First-principles data

Pd2Ag9Au (P-1, no. 2) was studied in r²SCAN, where its EFG V_zz (Au) equals -7.17 ×10²¹ V/m², its EFG asymmetry parameter η at the Au site equals 0.20, its modulus of the gold nuclear quadrupole coupling e²Qq/h equals 94.8 MHz and its highest pure quadrupole resonance frequency of gold equals 47.7 MHz.